First-principles data

Task: estimate the LAK ΔSCF on r²SCAN geometries result for an O atom (neighbours Ga at 1.89 Å (which has 4 O), Zn at 2.00 Å (4 O), Zn at 2.12 Å (4 O), Zn at 2.13 Å (4 O); 2.41 Å from the defect) at an O vacancy (charge 0; the missing O was bonded to 1 In and 3 Zn; nearest metals In at 1.5 Å, Zn at 2.0 Å, Zn at 2.1 Å, Zn at 2.2 Å and Ga at 3.9 Å) in InGaZnO4 in the amorphous state (remark: not checked against measurements; a learned potential made the glass).
Answer: core-level O 1s binding-energy shift (relative to its element's mean in the defect-free film) 0.57 eV

Task: estimate the rev-vdW-DF2//r²SCAN+rVV10 result for the reaction Ru(PhEt)(Et-chd) → Ru(PhEt)* + Et-chd* (Ru(PhEt)(Et-chd) = (1-ethyl-1,4-cyclohexadiene)(ethylbenzene)ruthenium) on clean (110) facet of W (1.13 nm² periodic slab model) (remark: not checked against measurements).
Answer: reaction energy (from the separated reactants to the adsorbed products) -5.53 eV

Task: estimate the HSE06 on r²SCAN+rVV10 geometries result for a Pca2_1 Hf0.5Zr0.5O2 (001) slab in vacuum (8 cation layers) (c-axis polarization, alternating hafnium and zirconium planes, uptake of 1 OH⁻ per 26 Å² on the positive face and as many H⁺ on the negative face) (remark: not checked against measurements).
Answer: surface energy (mean of both faces, relative to the crystal and free H2O at 0 K) 1.22 J/m2, energy relative to the bulk monoclinic (P21/c) phase and free H2O at 0 K 317.9 meV per cation and energy of the crystal that it was cut from relative to the bulk monoclinic (P21/c) phase 67.1 meV per cation

Task: estimate the ωB97M-V/SMD//B3LYP-D4 result for the aqueous cleavage of the Si-N bond of Si(NH2)3-NHCH3 (a cluster model of SiCN) by water (helped by H3PO4) (3 further explicit waters, etchant at 1 mol/L, a second alternative to the lowest path found, associative path) (remark: this method missed its lab check; ωB97M-V's Si-N barriers are far below those from measured etch rates).
Answer: Gibbs energy barrier at 25 °C (largest rise from the reactants or any minimum reached first) 54.9 kJ/mol

Task: estimate the PBEsol on HSE06 geometries result for P on Si's site next to a vacancy of Si in 4H-SiC in P63mc (4H polytype, charge 0, spin 3/2, on the hexagonal site of Si and the quasi-cubic site of Si, about Cs symmetry, nucleus: Si with 4 C at 1.83 to 1.92 Å, 4.92 Å from the atom with the most spin, mean of 2 alike) (remark: the isotropic part lacks core polarization).
Answer: isotropic ²⁹Si hyperfine coupling a 6.75 MHz and axial ²⁹Si hyperfine coupling b (A∥ = a + 2b) 0.05 MHz

Q: What does r2SCAN meta-GGA give for O on N's site next to O on N's site in Si2N2O in Cmc21 (charge -2, atom: Si with 2 O at 1.63 to 1.67 Å, 1 N at 1.74 Å and 1 Si at 2.25 Å, 1.4 Å from the defect) (remark: the vacancy's electrons may be shared out unevenly)?
A: The Bader charge of Si (ground state) is 1.96 e and the change in the Bader charge of Si (from the perfect crystal) is -1.17 e.

Task: estimate the DFT-LDA result for polar o-HfO2 with 3.12% of the cations replaced by Mg and 1.56% of the O sites left vacant as compensation (epitaxial constraint: polar phase (111), biaxial strain -3%, orientation of lowest energy for this phase, 1 SQS, Hf31MgO63) (remark: not checked against measurements).
Answer: energy relative to the polar Pca21 film 0.0 meV per formula unit

Q: What does RPBE//rev-vdW-DF2 give for SiH2F(ads) → SiHF(ads) + H(ads) on Si-terminated Mo3Si(110) (remark: the top lies below the separated reactants or products)?
A: The activation barrier from the adsorbed reactant is 0.17 eV.

Task: estimate the r²SCAN+rVV10//rev-vdW-DF2 result for SiHI2 adsorbed on Ni-terminated δ-Ni2Si(100) (axes b < a < c) (remark: the same calculation in rev-vdW-DF2 missed its lab check; some starts fell apart, so it may be short-lived).
Answer: formation energy (against HI(g), SiH4(g) and H2(g)) -4.37 eV

Task: estimate the r2SCAN meta-GGA result for a free-standing 0.86 nm diameter [10-10] nanowire of ruthenium metal in P63/mmc (20 atoms per period) (remark: this method missed its lab check on elements' work functions; magnetic here, unlike the bulk, perhaps spuriously).
Answer: work function 4.27 eV

Q: What does r²SCAN with semicore states give for the 102 O atoms in amorphous In-Ga-Zn oxide (In:Ga:Zn = 4:1:1) (defect-free, quenched sample 3) (remark: such values missed their lab check; a learned potential made the glass)?
A: The mean size of the quadrupole coupling C_Q of ¹⁷O (over all) is 3.24 MHz, the mean size of the quadrupole coupling C_Q of ¹⁷O (over the 34 bonded to 3 metals) is 4.75 MHz and the mean size of the quadrupole coupling C_Q of ¹⁷O (over the 67 bonded to 4 metals) is 2.51 MHz.

Task: estimate the transition-state theory on r²SCAN+rVV10 (no better than guessing on published processes) result for the initial uptake of tricarbonyl(trimethylenemethane)ruthenium with no inhibitor on clean Ru(0001) compared with amorphous SiO2 with an OH density of 4.1 nm⁻² (gas-phase precursor at a pressure of 10 Pa) (remark: this method missed its lab check on sticking probabilities; first steps on ideal surfaces, not a film's selectivity; one patch of a glass that a learned potential made; the reference surface relaxed to a lower form; the slab has a lower form; this approach missed its lab check on selectivity; uptake on Ru(0001) may be too high).
Answer: log10 of the uptake rate on Ru(0001) over that on SiO2 (150 °C) 7.6

Task: estimate the HSE06 hybrid DFT result for Ag at an interstitial site (Ag_i) in bixbyite indium sesquioxide in Ia-3 (remark: a lower state may be missing; a charge may not be stable; the carriers may be the host's own; this method missed its lab check).
Answer: highest stable charge 3 e

Task: estimate the transition-state theory on optB88-vdW//r²SCAN+rVV10 (no better than guessing on published processes) result for the initial uptake of tetrakis(dimethylamido)molybdenum after the inhibitor acetylacetone (enol) (100 Pa; a full layer wherever it stays) on bare W(110) versus amorphous Si3N4 with 4.3 NH2 and 4.3 NH per nm² (precursor at 10 Pa) (remark: r2SCAN+rVV10 missed its lab check on sticking probabilities; first steps on ideal surfaces, not a film's selectivity; one patch of a glass that a learned potential made; the limits are for a further step that takes 1 s or no time; the reference surface relaxed to a lower form; the slab has a lower form; this approach missed its lab check on selectivity).
Answer: lower limit of log10 of the uptake rate on W(110) over that on Si3N4 (150 °C) 37.9, lower limit of log10 of the uptake rate on W(110) over that on Si3N4 (250 °C) 30.0, lower limit of log10 of the uptake rate on W(110) over that on Si3N4 (350 °C) 24.7, upper limit of log10 of the uptake rate on W(110) over that on Si3N4 (150 °C) 60.1, upper limit of log10 of the uptake rate on W(110) over that on Si3N4 (250 °C) 47.9 and upper limit of log10 of the uptake rate on W(110) over that on Si3N4 (350 °C) 39.7

Q: What does RPBE//rev-vdW-DF2 give for the reaction SiBrCl3* → SiCl3* + Br* on Si-terminated NbSi2(10-12)?
A: The energy of the transition state relative to the gas-phase reactant is 0.86 eV.

Q: What does ωB97M-V//r²SCAN+rVV10 give for the reaction Ti(OCH3)* + CH3OH(g) → Ti(OCH3)2* + H* (on O) at a top Ti atom (originally bonded to 5 O) on bare anatase TiO2(101) (1.55 nm² cell) (remark: not checked against measurements)?
A: The reaction energy of the ligand's uptake is -1.27 eV.